SrSc₂Hf₄S₁₂ (P3̄1m); r2SCAN+rVV10; computed bandgap 1.79 eV
CaLa₄CeNb₆O₂₄ (P1̄); DFT (r2SCAN); calculated density 5.69 g/cm^3; energy relative to competing phases 12 meV atom⁻¹; E_coh per atom 6.93 eV atom⁻¹
Ti₂Mo₂Au₆N₃ (R3̄m); DFT (r2SCAN); magnetization M 0.00 μB per atom
ThV₂₆ (Im3̄m), (310) face; DFT (r2SCAN); E_surf 2.35 J/m2
Hf₂Te₃ (I4̄m2); rev-vdW-DF2; calculated density 8.22 g/cm^3; density of states at the Fermi level 0.752 per eV per atom
Li₂Ca₃Mg₂Al₂N₆ (P2₁/c); hybrid DFT (HSE06); computed min. direct gap 3.85 eV
tantalum monosulfide (TaS) (R3̄m); r2SCAN+rVV10; formation energy from the elements -0.94 eV atom⁻¹
tetragonal thallium indium telluride (I4/mcm), H at an interstitial site; r2SCAN, against HSE06's band edges; donor level below the CBM 0.09 eV; acceptor charge transition level referenced to the VBM 1.05 eV; ionisation energy of the defect's deepest level with respect to the closer band edge 0.09 eV; ΔE_form(H_i, q = +1) at the VBM 0.99 eV
Cu₂GaAlO₄ (P3̄m1); DFT (r2SCAN); magnetization M 0.00 μB per atom
V17Si40 (C222); DFT (r2SCAN) (remark: the magnetic order is undecided); maximum atomic magnetic moment μ_max 0.14 μB; magnetization 0.03 T; magnitude of the spin polarization at the Fermi level 6 %; energy change from FM to the most stable non-FM ordering 0.0 meV per magnetic atom
Zr₁₆Te₃₁ (P3m1); DFT (r2SCAN); magnetization M 0.00 μB per atom
MgZnS2 (I-42d); DFT (r2SCAN); bulk elastic modulus 68 GPa
Be₃Al₄As₄Te₃ (P6₃); hybrid DFT (HSE06); magnetization M 0.00 μB per atom
Li₃Sc₂Sn₃ (P6₃/mcm); DFT (r2SCAN); magnetization M 0.00 μB per atom
CaAl₂SiN₄ (P2₁); DFT (r2SCAN); calculated density 3.22 g/cm^3; energy relative to competing phases 163 meV atom⁻¹; E_coh per atom 5.53 eV atom⁻¹
InAlSeS (C2/c); DFT (r2SCAN); magnetization M 0.00 μB per atom